At the r2SCAN+rVV10//rev-vdW-DF2 level, the reaction C6H6* → cyclo[CCHCHCHCHCH]* + H* on Si-terminated tetragonal WSi2(112) precovered with 14.5 Si per nm² (supercell area of 1.24 nm²) (remark: the same calculation in rev-vdW-DF2 missed its lab check on clean surfaces' barriers; the surface itself rearranges; the layer rearranges into a lower form than its reference; the search may have missed a lower arrangement of the layer) shows a reverse Ea relative to isolated adsorbed products of 1.80 eV.